| Crystal | Symmetry | Case | Theory | Remark | m_e* [m₀] |
|---|---|---|---|---|---|
| Hg2PdCs2Cl8 | C2/m | lattice fixed to that of Rb2PdHg2Cl8 | r2SCAN meta-GGA | doubtful | 2.08 |
| Ti2LaKO6 | Amm2 | lattice fixed to that of KLaZr2O6 | BLYP | - | 2.01 |
| CdP2 | Pna2_1 | pressure: 2 GPa | DFT (PBEsol) | - | 0.49 |
| Be3MgS3Se | Pmm2 | - | WC | - | 0.22 |
| VGaO4 | Pnc2 | - | r2SCAN meta-GGA | doubtful | 2.85 |
| Cd6S5Se | R3m | at 1 GPa | BLYP+D3(BJ) | - | 0.11 |
| CdAg2C2O6 | P-3 | - | DFT-LDA | - | 0.55 |
| B6As5Sb | Cm | - | GLLB-SC | doubtful | 0.30 |